Simulation summary

crystal, symmetry, system, theory, calculated band gap [eV], experimental value
zircon-type hafnium silicate, -, +1.12% [100]/[001] shear strain, HSE06@PBE, 7.3, unstrained HfSiO4 (amorphous): band gap = 6.0 eV
TiSnPb₂O₆, I4mm, -, rSCAN, 2.9, -